DFT results

| Formula | System | Method | Remark | Result |
|---|---|---|---|---|
| H-covered Si(110) with one adatom bound to each topmost Si | etch step (*Si)(*SiH)2SiF + HF(g) + H2O(g) → (*SiH)2SiF2 + *SiH + H2O(g) (HF breaking the Si-Si back bond, with H2O as the proton's relay), computational cell spanning 1.25 nm² in the surface plane | RPBE//r2SCAN+rVV10 | r2SCAN+rVV10 missed its lab check on barriers; a higher saddle may lie on the way; the saddle covers only part of the step | activation energy Ea with respect to the adsorbed reactant state 1.94 eV; barrier height relative to the separated reactants 1.57 eV; Ea,rev (from adsorbed products) 2.23 eV |
| α-cristobalite SiO2(101) with 4.9 single silanols per nm² | reaction O-Hf(OMe)3* + H → O-Hf(OMe)2* + MeOH (ligand's removal by a hydrogen atom; following O-H* + Hf(OMe)4 → O-Hf(OMe)3* + MeOH; the grafted Hf is bonded to one O and one OH of the surface), 1.63 nm² cell | HSE06-D3(BJ)//r2SCAN+rVV10 | not checked against measurements | energy barrier measured from the adsorbed state 0.38 eV; transition state energy with respect to the isolated reactants 0.41 eV; Ea,rev (from adsorbed products) 0.35 eV; overall reaction barrier, maximum energy rise from any state to a subsequent state, including product desorption 0.74 eV |